* InGa3Al2N6 (C222), -1% biaxial strain in the (001) plane: DFT-r2SCAN static permittivity 9.6
* ordered AlP0.75As0.25 (R3m, rhombohedral): DFT-PBEsol static permittivity 10.8
* ordered Zr0.75Hf0.25O2 (Pmm2, orthorhombic), sheared by +1.5% between the [100] and [010] axes: DFT-PBEsol static permittivity 52.4
* spinel magnesium scandium sulfide, under uniaxial strain of -1.5% in the [001] direction: DFT-PBEsol static permittivity 15.7